At the PBEsol ΔSCF on r2SCAN geometries level, Ag on Cd's site next to a vacancy of Te in zinc-blende CdTe (space group F-43m) (charge +1, atom: Ag with 3 Te at 2.71 Å, part of the defect) (remark: such values missed their lab check, which had only other elements) shows a core-level Ag 3d binding-energy shift (relative to Ag on Cd's site at charge -1) of 0.74 eV.